Computed values

When H interstitial near the amorphous ZrO2/amorphous Al2O3 interface (on the a-ZrO2 side, 1.9 Å from interface 2, bonds: 1 O at charge +1, 2 Zr at charge -1) is calculated with r2SCAN meta-GGA (remark: one site in one model; a metastable level in HSE06; the glass itself may hold the carrier; the H stays a proton, with its electrons on the stack's own atoms; the same calculation in HSE06 missed its lab check), the transition level above valence band of amorphous ZrO2 (+1/0) is 3.54 eV. We ran HISS on an O vacancy near the interface of amorphous ZrO2 on amorphous SiO2 (1.2 Å into the amorphous ZrO2 from interface 1) (remark: one site in one model; a metastable level in HSE06; the same calculation in HSE06 missed its lab check) and found that its transition level above valence band of amorphous ZrO2 (+1/0) is 4.34 eV.